Computed values

| Formula | Case | Theory | Remark | Result |
|---|---|---|---|---|
| α-cristobalite SiO<sub>2</sub>(101) with a single-silanol density of 4.9 nm⁻² | band of the O-H stretch of weakly hydrogen-bonded OH bonded to Si (one mode per cell) at the reacting site after the step O-Ru(C5H5)(CO)2* + H2O → O-Ru(OH)(CO)2* + CpH (earlier: RuCpEt(CO)2 binds at O-H and loses Et as C2H6), 1.6 nm² per periodic cell | r2SCAN+rVV10 | the product may have lower forms | mean length of the stretching bonds 0.968 Å; Cartesian force constant between the bond's two atoms (along the bond) 47.3 eV/Å²; hydrogen-bond length from H to O 2.41 Å |
| a-InGaZnO<sub>4</sub> with 6.9 surface OH sites per nm² | band of the O-H stretch of OH bonded to two Zn (one mode per cell) at the reacting site before the step O-H* + AlMe3 → O-AlMe2* + CH4, 1.2 nm² per periodic cell | r2SCAN+rVV10 | one small patch, and a learned potential made the glass | mean length of the stretching bonds 0.965 Å; Cartesian force constant between the bond's two atoms (along the bond) 48.8 eV/Å² |
| bare Si(001)-2×1 | band of the Ge-Si stretch of SiH2 bonded to Cl and Ge (mixed with the motion of the slab's own bonds; one mode per cell) at the reacting site after the step SiH3Cl(g) → SiH2Cl* + H* (at the two atoms of one dimer (bare Si and bare Ge)), 2.4 nm² per periodic cell | rev-vdW-DF2 | the product may have lower forms | mean length of the stretching bonds 2.386 Å |